Simulation summary

compound; space group; system; theory; remark; result
CuZnGaSe3; No. 8; electrons as charge carriers; HSE06 with spin–orbit coupling; -; "900 K Seebeck coefficient when doped to 1e+18 carriers per cubic centimeter -384 μV K⁻¹; 900 K Seebeck coefficient when doped to 1e+19 carriers per cubic centimeter -201 μV K⁻¹; 900 K Seebeck coefficient when doped to 1e+20 carriers per cubic centimeter -98 μV K⁻¹"
As2SO6; No. 18; p-type transport; HSE06 with spin–orbit coupling; -; "900 K Seebeck coefficient when doped to 1e+18 carriers per cubic centimeter 714 μV K⁻¹; 900 K Seebeck coefficient when doped to 1e+19 carriers per cubic centimeter 515 μV K⁻¹; 900 K Seebeck coefficient when doped to 1e+20 carriers per cubic centimeter 320 μV K⁻¹; 900 K Seebeck coefficient when doped to 1e+21 carriers per cubic centimeter 142 μV K⁻¹"
MgCd3S4; P-43m; holes; HSE06 with spin–orbit coupling; -; "900 K Seebeck coefficient when doped to 1e+18 carriers per cubic centimeter 770 μV K⁻¹; 900 K Seebeck coefficient when doped to 1e+19 carriers per cubic centimeter 572 μV K⁻¹; 900 K Seebeck coefficient when doped to 1e+20 carriers per cubic centimeter 375 μV K⁻¹; 900 K Seebeck coefficient when doped to 1e+21 carriers per cubic centimeter 187 μV K⁻¹"
Zn3GaRhO6; No. 160; electrons as charge carriers; HSE06 with spin–orbit coupling; -; "900 K Seebeck coefficient when doped to 1e+18 carriers per cubic centimeter -502 μV K⁻¹; 900 K Seebeck coefficient when doped to 1e+19 carriers per cubic centimeter -306 μV K⁻¹; 900 K Seebeck coefficient when doped to 1e+20 carriers per cubic centimeter -129 μV K⁻¹"
CaRu2As2; No. 139; electrons as charge carriers; r2SCAN with spin–orbit coupling; The undoped crystal's own electrons and holes change the coefficient by 10 μV/K or more up to 10²¹ per cm³ at 300 K, up to 10²¹ at 600 K and up to 10²¹ at 900 K, and the second set's often at heavier doping and lower temperature too. Those values hang on the overlap, and on giving electrons and holes the same relaxation time. r2SCAN can close a real gap. HSE06 gives these bands no gap; "900 K Seebeck coefficient when doped to 1e+18 carriers per cubic centimeter -4 μV K⁻¹; 900 K Seebeck coefficient when doped to 1e+19 carriers per cubic centimeter -4 μV K⁻¹; 900 K Seebeck coefficient when doped to 1e+20 carriers per cubic centimeter -4 μV K⁻¹; 900 K Seebeck coefficient when doped to 1e+21 carriers per cubic centimeter -3 μV K⁻¹"
B2 TiBe; -; electrons as charge carriers; r2SCAN with spin–orbit coupling; The undoped crystal's own electrons and holes change the coefficient by 10 μV/K or more up to 10²¹ per cm³ at 300 K, up to 10²¹ at 600 K and up to 10²¹ at 900 K, and the second set's often at heavier doping and lower temperature too. Those values, of which some even have their sign reversed, hang on the overlap, and on giving electrons and holes the same relaxation time. HSE06 gives these bands no gap; "900 K Seebeck coefficient when doped to 1e+18 carriers per cubic centimeter 19 μV K⁻¹; 900 K Seebeck coefficient when doped to 1e+19 carriers per cubic centimeter 19 μV K⁻¹; 900 K Seebeck coefficient when doped to 1e+20 carriers per cubic centimeter 17 μV K⁻¹; 900 K Seebeck coefficient when doped to 1e+21 carriers per cubic centimeter -1 μV K⁻¹"
SrZrTeO6; No. 163; p-type transport; HSE06 with spin–orbit coupling; -; "900 K Seebeck coefficient when doped to 1e+18 carriers per cubic centimeter 852 μV K⁻¹; 900 K Seebeck coefficient when doped to 1e+19 carriers per cubic centimeter 654 μV K⁻¹; 900 K Seebeck coefficient when doped to 1e+20 carriers per cubic centimeter 456 μV K⁻¹; 900 K Seebeck coefficient when doped to 1e+21 carriers per cubic centimeter 259 μV K⁻¹"
Sr3Nb2O8; No. 166; p-type transport; r2SCAN with spin–orbit coupling; -; "900 K Seebeck coefficient when doped to 1e+18 carriers per cubic centimeter 865 μV K⁻¹; 900 K Seebeck coefficient when doped to 1e+19 carriers per cubic centimeter 666 μV K⁻¹; 900 K Seebeck coefficient when doped to 1e+20 carriers per cubic centimeter 468 μV K⁻¹; 900 K Seebeck coefficient when doped to 1e+21 carriers per cubic centimeter 270 μV K⁻¹"
SrZnSn; No. 194; p-type transport; r2SCAN with spin–orbit coupling; The undoped crystal's own electrons and holes change the coefficient by 10 μV/K or more up to 10²⁰ per cm³ at 300 K, up to 10²⁰ at 600 K and up to 10²⁰ at 900 K, and the second set's often at heavier doping and lower temperature too. Those values, of which some even have their sign reversed, hang on the overlap, and on giving electrons and holes the same relaxation time. r2SCAN can close a real gap. HSE06 gives these bands no gap; "900 K Seebeck coefficient when doped to 1e+18 carriers per cubic centimeter -20 μV K⁻¹; 900 K Seebeck coefficient when doped to 1e+19 carriers per cubic centimeter -19 μV K⁻¹; 900 K Seebeck coefficient when doped to 1e+20 carriers per cubic centimeter -5 μV K⁻¹; 900 K Seebeck coefficient when doped to 1e+21 carriers per cubic centimeter 43 μV K⁻¹"
tetragonal ZrOS; P4/nmm; electrons; r2SCAN with spin–orbit coupling; -; "900 K Seebeck coefficient when doped to 1e+18 carriers per cubic centimeter -536 μV K⁻¹; 900 K Seebeck coefficient when doped to 1e+19 carriers per cubic centimeter -341 μV K⁻¹; 900 K Seebeck coefficient when doped to 1e+20 carriers per cubic centimeter -159 μV K⁻¹"
Ca2ZnP2; Cmc21; holes; r2SCAN with spin–orbit coupling; -; "900 K Seebeck coefficient when doped to 1e+18 carriers per cubic centimeter 655 μV K⁻¹; 900 K Seebeck coefficient when doped to 1e+19 carriers per cubic centimeter 460 μV K⁻¹; 900 K Seebeck coefficient when doped to 1e+20 carriers per cubic centimeter 272 μV K⁻¹; 900 K Seebeck coefficient when doped to 1e+21 carriers per cubic centimeter 122 μV K⁻¹"
Sr3Sc4O9; No. 146; electrons as charge carriers; HSE06 with spin–orbit coupling; -; "900 K Seebeck coefficient when doped to 1e+18 carriers per cubic centimeter -710 μV K⁻¹; 900 K Seebeck coefficient when doped to 1e+19 carriers per cubic centimeter -512 μV K⁻¹; 900 K Seebeck coefficient when doped to 1e+20 carriers per cubic centimeter -318 μV K⁻¹; 900 K Seebeck coefficient when doped to 1e+21 carriers per cubic centimeter -140 μV K⁻¹"